When Sr2CaMgCu4P4 (#12) is calculated with r2SCAN meta-GGA, the average volume per atom is 18.7 A^3/atom. We ran DFT (PBEsol) on KTlAu2I4 (#23) and found that its average volume per atom is 36.5 A^3/atom. We ran mBEEF on Ga2GeSe (#122) and found that its average volume per atom is 23.9 A^3/atom. When Ta3V3Rh2 (#155) is calculated with MACE-MPA-0 (machine-learned potential), the average volume per atom is 15.4 A^3/atom. When Na6H2Cl3F (#8) is calculated with r2SCAN meta-GGA, the average volume per atom is 18.0 A^3/atom. We ran PET-OMAD-S (machine-learned potential) on TaV2Si6 (C222) and found that its average volume per atom is 13.1 A^3/atom. When Ta4Cr3WN4 (I4mm) is calculated with DFT (PBEsol), the average volume per atom is 11.2 A^3/atom. We ran GFN1-xTB (tight binding) on Ge3Sn3Si2 (#8) and found that its average volume per atom is 26.4 A^3/atom.